Calculated properties

Formula, Symmetry, Case, Method, Remark, Result
C2* → 2 C* on the Si-terminated NiSi2(111) surface, -, -, optB88-vdW//rev-vdW-DF2, not checked against measurements, energy of reaction with all species adsorbed separately 1.67 eV
amorphous form of Ga2O3, -, "Ga atom (bonded to 4 O at 1.83 to 1.85 Å), melt-quench model no. 4, without defects", r2SCAN, such values missed their lab check; a learned potential made the glass, C_Q(⁷¹Ga) 8.7 MHz; asymmetry ηQ of the quadrupole coupling tensor 0.89
one Zn atom on a free-standing 1H-MoS2 sheet with an O impurity on one S site of the upper surface, -, "relaxed adsorption geometry, approach from above, periodic sheet of 81 atoms", r²SCAN+rVV10, -, "absolute HOMO level on the vacuum scale, atom side -5.62 eV; E_LUMO − E_vac (atom side) -4.50 eV"
(111)-oriented germanium in which every top surface atom carries one H atom, -, "etch step (*Ge)3GeF + HF(g) + HF(g) → (*Ge)2GeF2 + *GeH + HF(g) (HF breaking the Ge-Ge back bond, with a second HF as the proton's relay), periodic slab with a lateral area of 1.25 nm²", r²SCAN+rVV10, "its k-points omit Γ, so the gap may be too wide", "calculated electronic gap of the starting thin slab model, counting surface states 1.48 eV; calculated Eg of the thin slab at the TS, surface states included 1.25 eV; calculated E_LUMO − E_HOMO of the reacted thin slab (surface states counted, any gas product removed) 1.55 eV"
"Mo(110), with half a layer of O in threefold hollows (2×1)", -, "surface Mo atom (bonded to H, 2 O and 10 Mo; 1.1 Å below the adsorbate-free surface's top heavy atom) beside reacted B2H6 (split into B2H5 (on Mo and O) and H (on Mo)), coverage 0.89 per nm²", r²SCAN on r²SCAN+rVV10 geometries, other products may be lower, initial-state Bader charge of Mo (no core hole) 0.75 e; Bader charge of Mo with the core hole (hole charge included) 0.28 e
F loss from BF2Cl⁺ to give BFCl⁺ in the gas phase, -, -, ωB97M-V//ωB97X-D3(BJ), not checked against measurements, energy change on dissociation at 0 K 2.55 eV
a-InGaZnO4 with an OH site density of 6.9 sites/nm², -, "inhibitor layer of aniline (bound by aniline + OH* → C6H6N* + H2O), lateral cell area: 1.16 nm²", HSE06-D3(BJ)//r²SCAN+rVV10, r2SCAN+rVV10 missed its lab check on layers' densities and losses; one patch of a glass that a learned potential made; sensitive to the site; the slab has a lower form, "saturation density of molecules, until sites are exhausted or further molecules bind over 0.7 eV more weakly than the first 4.3 molecules per nm²"
bond scission in MoO2Cl* yielding MoO2* + Cl* on hexagonal MoSi2(10-11) terminated by Si atoms, -, -, RPBE//rev-vdW-DF2, -, activation energy from the adsorbed reactant 0.72 eV
α-quartz silicon dioxide, "P3221, No. 154", "boron-phosphorus pair (B_Si–P_Si), charge -1, spin 1/2, about C1 symmetry, nucleus: O with 1 P at 1.61 Å and 1 Si at 1.62 Å, 1.61 Å from the atom with the most spin, the higher in isotropic coupling's size of 2 such", DD-PBE0 on HSE06 geometries, this charge is never the stable one, ¹⁷O isotropic hyperfine coupling constant -23.2 MHz; ¹⁷O axial hyperfine parameter b with A∥ = a + 2b -4.68 MHz; electric quadrupole interaction constant eQV_zz/h of O-17 -7.75 MHz; Voronoi atomic spin population ρ 0.028 electrons
hexagonal WC (tungsten carbide), "P-6m2, No. 187", "free-standing 0.73 nm thick (11-20) film, thickness of 5 atomic planes", RPBE on rescaled r²SCAN geometries, functionals differ widely on its moments, max. site magnetic moment 0.00 μB
gaseous PEt2, -, name: diethylphosphorus, ωB97X-D3(BJ), -, ZPE correction 3.597 eV
atomic chlorine adsorbed on NiAl(110) exposing both Al and Ni atoms, -, -, RPBE//rev-vdW-DF2, the same calculation in rev-vdW-DF2 missed its lab check on binding energies, "ΔG_ads (harmonic approximation, 200 °C, 10 Pa) -1.80 eV; ΔG_ads (harmonic approximation, 300 °C, 10 Pa) -1.60 eV; ΔG_ads (harmonic approximation, 400 °C, 10 Pa) -1.40 eV"
the reaction Ru(PhEt)(chd)* → Ru(PhEt)* + chd* on Ru(0001) precovered with 5.0 H per nm², -, "1.59 nm² cell, PhEt: ethylbenzene, chd: 1,3-cyclohexadiene", harmonic transition-state theory on RPBE//rev-vdW-DF2, "the search may have missed a lower arrangement of the layer; no saddle, and the path may rise further; may be too fast, as any rise to the separated fragments isn't counted", "log10 of the probability of reaction per impinging gas molecule at 300 °C, provided the layer does not block it -40.7"
cubic gallium(III) phosphide, -, "oxygen incorporated on the phosphorus sublattice, 0 charge state, S = 1/2, near-C3v symmetry", r²SCAN on HSE06 geometries, -, integrated spin density summed over all Ga sites 0.59 electrons; integrated spin density summed over all O sites 0.10 electrons; integrated spin density summed over all P sites 0.31 electrons
"amorphous mixed oxide of indium, gallium and zinc in the atomic proportions 5:1:3", -, "O atom (bonded to 2 In and 2 Zn; 3.68 Å from the defect) at interstitial H (charge +1; as a hydroxyl; nearest metals Zn at 2.4 Å, In at 2.6 Å, Ga at 2.6 Å, In at 2.8 Å and In at 3.1 Å)", r2SCAN, "such values missed their lab check; a learned potential made the glass; the sign means little, as η is near 1", ¹⁷O quadrupolar coupling constant C_Q 1.74 MHz; asymmetry ηQ of the quadrupole coupling tensor 0.99
gaseous Fe(CO)3(OH2), -, name: aquatricarbonyliron, ωB97M-V//ωB97X-D3(BJ), a ground state's spin is unsure, cation relaxation energy (E_relaxed − E_neutral geometry) -0.87 eV; negative of the anion's reorganization energy from the neutral geometry (anion fragments into a loose complex) -0.62 eV